Calculated properties

* O4SnZr (#65): HSEsol theoretical smallest valence-to-conduction band separation at the same k-point 4.00 eV, ρ 6.22 g cm⁻³, decomposition energy (negative if stable) 48 meV/atom
* V2O5 (C2/m), temperature: 100: r2SCAN+U 4-phonon to total scattering rate ratio τ_4ph⁻¹/τ_tot⁻¹ for heat-carrying modes (phonon BTE, r2SCAN+U, 100 K) 17.6 %, thermal-conductivity-weighted median phonon mean free path Λ50 at 100 K (Boltzmann transport, r2SCAN with Hubbard U) 27.6 nm